According to DFT (r2SCAN), Rb2CdO2 [No. 60] has a compression modulus of 43 GPa.
According to DD-r2SCANH with spin-orbit coupling, Sr3Ge2O7 [No. 139] has an E_g^dir − E_g (DD-r2SCANH) of 0.53 eV.
According to AMSET without the carriers' screening of phonons (r2SCAN's bands fitted to HSE06's, with spin-orbit coupling), Cd3ZnS4 [No. 215] has a μ_n at 900 K from AMSET of 49 cm²/Vs, an AMSET power factor at 900 K and optimal electron doping of 4.1 μW/(cm K²), a S (AMSET, n_e = 10¹⁹ cm⁻³, T = 900 K) of -228 μV K⁻¹, a maximum n-type thermoelectric figure of merit at 900 K for an assumed κ_L of 0.29, a second-best-axis μ_n at 900 K computed with AMSET of 49 cm²/Vs and an electron POP scattering rate at 900 K (undoped crystal) of 162.5 per ps.
According to r2SCAN+rVV10, La2TeBr2 [No. 166] has a crystallographic density D_x of 5.49 g/cc, a signed distance to the hull of all other phases (positive above) of 37 meV atom⁻¹, a cohesive energy per atom of 4.73 eV per atom and a DOS at E_F of 0.45 per eV per atom.
According to hybrid DFT (HSE06), Li4SrCa2Si2N6 [C2/m] has a calculated minimum direct energy gap of 3.46 eV and a calculated energy gap including spin-orbit interaction of 3.39 eV.
At the r2SCAN+DMFT at 600 K with no U on the anions level, CrPSe2S2 [No. 12] shows a photon energy at which an insulator's DMFT absorption coefficient reaches 5 μm⁻¹ of 1.6 eV, an α_sol (200 nm insulator film, DMFT) of 58 %, an α(633 nm) from DMFT of 14.0 per μm, a R(633 nm) from DMFT of 30 % and a calculated paramagnetic bandgap E_g in the dynamical mean-field theory optics calculation of 1.2 eV.
At the DFT (r2SCAN) level, Ba3FeTa2O9 [P-3m1] shows a largest site-resolved magnetic moment of 3.43 μB and a saturation magnetic polarisation J_s of 0.00 T.
According to DD-RSH-CAM with spin-orbit coupling, zincblende BePo has a calculated bandgap energy of 1.56 eV.
At the PET-MAD, in a cluster expansion on structures that the potential relaxed and DFT didn't level, Y3AsSe2 [No. 71] (pair: As Se) shows an antisite concentration at 1000 K from a cluster expansion fitted to a machine-learned potential of 66.7 % and a chemical ordering energy from a cluster expansion fitted to a machine-learning potential of 6 meV atom⁻¹.
At the DFT (r2SCAN) level, BaSn2 [No. 164] shows an enthalpy of formation of -0.70 eV per atom.
According to DFT (r2SCAN), CaPtP [Pmc21] has a total magnetic moment per atom of 0.00 Bohr magnetons per atom.
At the r2SCAN+rVV10 level, the (01-11) face of Tl3AsS3 [No. 160] shows an E_surf of 0.36 J/m2.
At the DFT (r2SCAN) level, the (11-21) surface of SmCdGa [P-62m] shows an E_surf of 1.13 J/m2.
According to hybrid DFT (HSE06), SrAu2SiSe4 [No. 20] (carriers: electrons) has a smallest HSE06 direct gap between the first and second conduction bands near the band edge (up to 5 eV) of 0.92 eV.
At the hybrid DFT (HSE06) level, LaEuAlO4 [No. 107] (temperature: 300) shows a 4ph share of the total scattering rate of heat-carrying phonons at 300 K (HSE06 phonon BTE) of 6.5 % and a mean free path above which phonons carry half of the heat at 300 K (Boltzmann transport, HSE06) of 47.4 nm.
According to DFT (PBEsol), Ni3RhGa4 [No. 146] has a crystallographic density D_x of 9.14 g/cc, a signed distance to the hull of all other phases (positive above) of 31 meV atom⁻¹ and a DOS at E_F of 0.59 per eV per atom.